Simulation summary

Crystal & Space group & Case & Functional & Remark & Result & experiment \\
\hline
a-InGaO (In:Ga = 2:1) & - & In atom (bonded to 6 O; 3.72 Å from the defect) at an O vacancy holding two H (charge 0; as two H on metals; the missing O was bonded to 3 In and 1 Ga; nearest metals Ga at 1.9 Å, In at 2.2 Å, In at 2.3 Å, In at 2.5 Å and In at 3.4 Å) & DFT (r2SCAN) & not checked against measurements; a learned potential made the glass; with the core hole its sign may differ & initial-state contribution to the In 1s binding energy shift from the average over In atoms in the defect-free film -0.03 eV; initial-state contribution to the In 1s binding energy shift, referenced to the same atom with no defect present 0.00 eV & - \\
non-crystalline InGaZnO4 & - & Ga atom (neighbours O at 1.81, 1.85 and 1.89 Å; H at 1.60 Å; nearest metal Ga at 3.18 Å; 1.6 Å from the defect) at an O vacancy holding two H (charge +2; as one H on metal and a hydroxyl; the missing O was bonded to 1 In, 1 Ga and 1 Zn; nearest metals Ga at 1.8 Å, In at 2.4 Å, Zn at 2.5 Å, Zn at 3.0 Å and Ga at 3.6 Å) & LAK on r2SCAN geometries & such values missed their lab check; a learned potential made the glass & ⁷¹Ga NMR quadrupolar coupling parameter C_Q 12.9 MHz; electric field gradient asymmetry parameter 0.52 & - \\
elementary step CH3CH2OH* + Cl* → CH3CH2O* + HCl* on Ni(111) & - & - & rev-vdW-DF2 & this method missed its lab check & E_a relative to separately adsorbed reactants 1.33 eV & - \\
one Ti atom on free-standing monolayer 1H-MoTe2 with two Te vacancies, one in each face and as close as they can be & - & - & HSE06+rVV10 on r2SCAN+rVV10 geometries & the same calculation in r2SCAN+rVV10 missed its lab check & E_ads at the most favorable site, referenced to the isolated atom, positive for binding 4.71 eV; transition-state energy for penetration relative to the free atom -3.77 eV; ΔE at the most stable site, relative to an adatom on the defect-free sheet -2.88 eV; energy at the top of the pass-through path measured from the adatom state on the pristine monolayer -1.94 eV & - \\
Si(111) whose top-layer Si atoms each carry one Br & - & etch step (*Si)2SiBr2 + HBr(g) → (*Si)SiBr3 + *SiH (HBr breaking the Si-Si back bond; once the site has reacted with 1 HBr), surface area of 1.15 nm² per cell & r2SCAN+rVV10 & not checked against measurements; includes the strain of a crowded layer & initial-state adsorption energy E_ads (negative values indicate binding) -0.24 eV & - \\
clean TiN(100) surface & - & O atom (bonded to H and O, and to Ti of the surface) of intact adsorbed H2O2, 0.86 nm⁻² coverage & r2SCAN ΔSCF on r2SCAN+rVV10 geometries & not checked against measurements; at best metastable, as a reacted form is lower & O 1s core-level shift relative to O bonded to H and O in gas-phase H2O2 (adsorbate-free surface's work function added) -4.60 eV; initial-state part of the O 1s shift (relative to O bonded to H and O in gaseous H2O2, after adding the adsorbate-free surface's work function) 0.54 eV; final-state (screening) part of the O 1s shift (relative to O bonded to H and O in gaseous H2O2, after adding the adsorbate-free surface's work function) -5.14 eV & - \\
gaseous CuH(hfac)⁺ & - & singlet, rearranged, cation of: (hexafluoroacetylacetonato)hydridocopper & ωB97X-D3(BJ) & - & minimum Cu-H distance 2.843 angstrom; minimum Cu-O distance 1.972 angstrom & - \\
freestanding (001)-oriented ZrO2 thin film 6 cation layers thick, cut from the ferroelectric orthorhombic Pca2_1 phase & - & polar axis along c, bare slab, optimized in-plane lattice constants, areas and face labels from the as-cut cell and its polarization & r2SCAN+rVV10 & not checked against measurements; the film left that phase as it relaxed, and what it became depends on the search & average bond length d_avg of O coordinated to 2 metal atoms at the surface with positive polarization charge 1.99 angstrom; ⟨q_Bader⟩ of O_2c at the positive polar surface -1.24 e; average bond length d_avg of O coordinated to 4 metal atoms at the surface with positive polarization charge 2.23 angstrom; ⟨q_Bader⟩ of O_4c at the positive polar surface -1.38 e & - \\
a-InZnO (In:Zn = 1:3) & - & Zn atom (neighbours O at 1.93, 2.04, 2.12 and 2.15 Å; H at 1.77 Å; nearest metal Zn at 2.66 Å; 1.77 Å from the defect) at interstitial H (charge -1; as H on metal; nearest metals Zn at 1.8 Å, Zn at 1.9 Å, In at 2.1 Å, Zn at 2.9 Å and Zn at 3.0 Å) & LAK ΔSCF on r2SCAN geometries & not checked against measurements; a learned potential made the glass; usually not the lowest form at this charge; without the cell's charged background, about 0.2 eV higher per unit of positive charge & zinc 2p core-level binding energy minus its mean value in the film without defects -0.10 eV & - \\
β-PtO2 & Pnnm & - & optB88-vdW//rev-vdW-DF2 & not checked against measurements & E_f -0.68 eV atom⁻¹ & PtO2 (phase not stated): formation enthalpy = -133.98 kJ/mol (298 K) \\
RuAl & Pm-3m & (6 -1 1) surface, unreconstructed, vicinal to Al-ended (100), second lowest-energy edge termination in PBEsol at midway chemical potentials, whose least coordinated atom is Al with 4 neighbours, with 1 more Al atom per period than the crystal and its terraces would have & DFT-PBEsol & not checked against measurements & WF 3.66 eV & - \\
gas-phase dissociative ionization e⁻ + ZnMe2(SMe2) → ZnMe(SMe2) + CH3⁺ + 2 e⁻ & - & - & PBE0-D3(BJ)//ωB97X-D3(BJ) & not checked against measurements & thermochemical threshold at 0 K 13.04 eV & - \\